crystal	case	method	result
the gas-phase protolysis Hf(CH3O)2Cl2 + CH3OH → Hf(CH3O)3Cl + HCl	-	ωB97X-D3(BJ)	Hf-O distance (new bond in the first product) 1.91 Å; Hf-O Mayer bond order (new bond in the first product) 1.04; Hirshfeld charge on the Hf in the first product 0.82 e; H-Cl distance (new bond in the second product) 1.28 Å; H-Cl Mayer bond order (new bond in the second product) 0.99
the reactant complex of the gas-phase protolysis Hf(CH3O)4 + N2H4 → Hf(NH2NH)(CH3O)3 + CH3OH	singlet	ωB97X-D3(BJ)	Hf-O distance (bond that the reaction breaks) 2.00 Å; Hf-O Mayer bond order (bond that the reaction breaks) 0.87; H-N distance (bond that the reaction breaks) 1.02 Å; H-N Mayer bond order (bond that the reaction breaks) 0.98; Hf-N distance (bond that the reaction forms) 2.43 Å; Hf-N Mayer bond order (bond that the reaction forms) 0.34
post-reaction complex for the gas-phase ligand metathesis Hf(CH₃O)₄ + Zn(C₂H₅)₂ → Hf(C₂H₅)(CH₃O)₃ + Zn(C₂H₅)(CH₃O)	singlet	ωB97X-D3(BJ)	Hf-O distance (bond that the reaction breaks) 2.16 Å; Hf-O Mayer bond order (bond that the reaction breaks) 0.46; Zn-C distance (bond that the reaction breaks) 3.89 Å; Zn-C Mayer bond order (bond that the reaction breaks) 0.00; Hf-C distance (bond that the reaction forms) 2.24 Å; Hf-C Mayer bond order (bond that the reaction forms) 0.98
reaction of Hf(CH₃O)₄ with HCOOH to form Hf(CH₃O)₃(HCOO) and CH₃OH in the gas phase	-	ωB97X-D3(BJ)	Hf-O distance (new bond in the first product) 2.23 Å; Hf-O Mayer bond order (new bond in the first product) 0.93; Hirshfeld charge on the Hf in the first product 0.84 e; H-O distance (new bond in the second product) 0.96 Å; H-O Mayer bond order (new bond in the second product) 0.98
second transition state in the aqueous cleavage of the Hf-O bond of Hf(OH)3-OZr(OH)3 (a cluster model of doped or mixed HfO2) by HCl	3 further explicit waters, etchant at 1 mol/L, its parts already together, a path on which the metal first binds the new group; at this point: Hf-O breaks	B3LYP-D4/C-PCM	Hf-O distance (bond to the leaving group) 3.020 Å; magnitude of the imaginary frequency 100 cm-1